## Rb2YSbTe4 [P2/m]
DFT-PBEsol results
wavenumber of the lowest-lying optical phonon at the Brillouin zone centre (negative if imaginary): 37.62 cm-1
average electronic part of the relative permittivity: 9.240
n_avg (long-wavelength limit, mean over directions): 3.040